Simulation summary

clean rutile TiO2(110), N atom (in C6H18HfN3; bonded to 2 C and Hf; N-C 1.45 Å, N-Hf 2.04 Å) of the adsorbed product of the step Hf(NMe2)4 → Hf(NMe2)3* + NMe2*, coverage 0.87 × 10¹⁴ cm⁻² by r2SCAN on r2SCAN+rVV10 geometries (remark: the product may have lower forms) => N Bader charge (ground state) -1.29 e, atoms-in-molecules (AIM) charge on N with the core vacancy present and its charge counted -1.20 e, change in adsorbate Bader electron population from the ground state to the core-hole state (overestimates electron transfer) 0.26
initially bare α-quartz SiO2(0001), closed by siloxane bridges, after replacing 0.7 O per nm² by 2 Cl each, 1.44 nm² cell by r2SCAN+rVV10 => valence band edge of the top half of the slab, referenced to the vacuum level -8.27 eV, LUMO level of the upper half of the slab relative to vacuum -1.54 eV
amorphous InGaZnO4 of low density (4.75 g/cm³), In atom (bonded to 5 O; 3.79 Å from the defect) at an O vacancy (charge +2; the missing O was bonded to 2 In and 1 Ga; nearest metals Ga at 1.7 Å, In at 2.5 Å, In at 2.7 Å, Zn at 3.1 Å and In at 3.4 Å) by DFT-r2SCAN (remark: such values missed their lab check, which had only other elements; a learned potential made the glass) => C_Q (e²qQ/h) of ¹¹⁵In 198 MHz, electric-field-gradient (EFG) asymmetry η 0.80
second transition state in the aqueous cleavage of the Si-O bond of Si(OH)3-OTi(OH)3 (a cluster model of a silicate of Ti) by HF with H3O⁺, 3 further explicit waters, etchant at 1 mol/L, its parts already together, associative path; at this point: H transfer by B3LYP-D4/C-PCM => length of the Si–O bond to the leaving group 1.711 Å, imaginary frequency (absolute value) 527 cm⁻¹
interstitial hydrogen in amorphous indium gallium zinc oxide (In:Ga:Zn = 5:1:3), mean over O[2In+1Ga] environments by DFT-r2SCAN (remark: a learned potential made the glass; not checked against measurements) => ΔE_site relative to the average oxygen site (charge +1) 0.00 eV
calcium-doped Hf0.5Zr0.5O2 in the polar Pca2_1 phase, Ca on 3.12% of cation sites with compensating V_O on 1.56% of O sites, (001) film, -2% biaxial strain, one Zr16Hf15CaO63 SQS by DFT-PBEsol (remark: not checked against measurements) => unit-cell dimension a 5.140 Å, unit-cell dimension along the b axis 4.938 Å, lattice constant c 5.148 Å
Mo(110) with one threefold-site O atom per two top-layer Mo atoms (2×1 periodicity), surface Mo atom (bonded to 2 O and 10 Mo, and to C of the adsorbate; 1.0 Å below the adsorbate-free surface's top heavy atom) beside reacted AlEt3 (split into C4H10Al (on O) and C2H5 (on Mo)), coverage 0.89 × 10¹⁴ cm⁻² by PBEsol ΔSCF on r2SCAN+rVV10 geometries (remark: its lab check passed, but had no case like this; other products may be lower) => binding energy of the Mo 3d5/2 photoemission line (zero at the Fermi level, calibrated using one measured line) 228.33 eV, XPS chemical shift of Mo 3d5/2 from the substrate component 0.44 eV
wurtzite-structure GaN with 41.7% of its cation sites occupied by Er, σ = 0, single SQS configuration, Ga28Er20N48 by r2SCAN+rVV10 => average Born dynamical charge of Ga transverse to the c axis 2.75 e, mean Born dynamical charge of Ga along [0001] or [001] (c axis) 2.81 e, average Born dynamical charge of Er transverse to the c axis 2.98 e, mean Born dynamical charge of Er along [0001] or [001] (c axis) 3.28 e, average Born dynamical charge of N transverse to the c axis -2.85 e, mean Born dynamical charge of N along [0001] or [001] (c axis) -3.00 e
Ir (space group Fm-3m, cubic), free-standing 1.78 nm thick (111) film, 8 atomic planes, ordered array of 7.8 F adatoms per nm² on the upper surface, at 300 K, current flow in the [1-21] direction by RPBE on rescaled r2SCAN geometries (remark: not checked against measurements) => ballistic conductance per unit width for a Fermi level shift of -0.2 eV 36.0 G₀/nm, ballistic conductance per unit width for a Fermi level shift of -0.1 eV 34.7 G₀/nm, ballistic conductance per unit width for a Fermi level shift of +0.1 eV 34.1 G₀/nm, ballistic conductance per unit width for a Fermi level shift of +0.2 eV 34.2 G₀/nm
amorphous In2O3, O atom (bonded to 4 In; 3.73 Å from the defect) at an O vacancy holding two H (charge 0; as two H on metals; the missing O was bonded to 4 In; nearest metals In at 2.0 Å, In at 2.2 Å, In at 2.3 Å, In at 2.6 Å and In at 3.7 Å) by LAK on r2SCAN geometries (remark: such values missed their lab check; a learned potential made the glass) => C_Q(¹⁷O) -2.73 MHz
freestanding (100)-oriented antipolar Pbca ZrO2 thin film with a thickness of 6 cation layers, indexing cell 10.1 × 5.3 × 5.1 Å, biaxial strain: +1.5%, adsorbates: none by HSE06 on r2SCAN+rVV10 geometries (remark: not checked against measurements) => surface energy per unit area (mean of both faces, relative to the equally strained crystal) 1.7 J/m2, total energy minus that of the strain-free bulk P21/c structure 554.2 meV per cation, ΔE_bulk of the parent crystal at the same strain vs. the strain-free m-phase (P21/c) 79.7 meV per cation, vacuum-level difference ΔE_vac between the two sides (absolute value) 0.00 eV
Ru(0001) with a (2×2) overlayer of 0.25 ML O in hcp hollow sites, reaction Ru(dmbd)(CO)3 → C9H9O3Ru* + H* (by C-H scission, on the surface's metal atoms; Ru(dmbd)(CO)3 = tricarbonyl(2,3-dimethylbutadiene)ruthenium), 1.01 nm² supercell, gas pressure 10 Pa by transition-state theory on r2SCAN+rVV10 (remark: this method missed its lab check on sticking probabilities; assumes that the H is carried off; with estimated vibrations) => base-10 logarithm of the per-site net rate in s⁻¹ at 150 °C, assuming no competing reactions -7.7, base-10 logarithm of the per-site net rate in s⁻¹ at 250 °C, assuming no competing reactions -3.7, base-10 logarithm of the per-site net rate in s⁻¹ at 350 °C, assuming no competing reactions -1.0, base-10 logarithm of the per-site net rate in s⁻¹ at 450 °C, assuming no competing reactions 0.9
gas-phase dissociative ionization e⁻ + MoCp2H2 → MoCp2H⁺ + H + 2 e⁻ by PBE0-D3(BJ)//ωB97X-D3(BJ) (remark: not checked against measurements) => thermodynamic energy threshold E_thr at 0 K 8.69 eV
free-standing (11-20)-cut membrane of corundum-structured Ga2O3 (R-3c) comprising 4 cationic layers, indexed with a = 5.0 Å, b = 5.0 Å, c = 13.4 Å, no adsorbates by r2SCAN on r2SCAN+rVV10 geometries (remark: not checked against measurements) => energy of the crystal that it was cut from relative to the bulk β (C2/m) phase 28.6 meV per cation
interstitially dissolved F at the (011) twin boundary in NiSi of MnP type, areal solute density 1/0.66 nm⁻² by RPBE (remark: not checked against measurements) => lowest segregation energy relative to an interstitial site in bulk NiSi (negative = favored) -0.47 eV
beta-Si3N4 (space group P63/m, hexagonal), Rh_i center, overall spin moment 1 μB when the defect charge is 0, 0 μB when it is -1 by DFT-r2SCAN (remark: the carrier changes its orbital on the way; such barriers missed their lab check, and real ones can be far lower) => E_b,n (classical, CC diagram, q = 0 before capture) 0.26 eV, non-radiative electron-capture barrier by Marcus theory, starting from charge state 0 0.14 eV, Marcus activation energy for hole capture by the defect in charge state -1 0.87 eV